Computed values

- amorphous InGaZnO4 of low density (4.75 g/cm³), In atom (bonded to 6 O; 2.81 Å from the defect) at interstitial H (charge -1; as a hydroxyl; nearest metals Zn at 2.4 Å, In at 2.7 Å, In at 2.8 Å, Zn at 2.9 Å and In at 2.9 Å): r²SCAN (remark: such values missed their lab check, which had only other elements; a learned potential made the glass; metals trap two of the electrons, and in HSE06 such forms are almost never as stable as charge +1; includes a lasting rearrangement of the glass) quadrupole coupling C_Q of ¹¹⁵In 45 MHz, field-gradient asymmetry η 0.30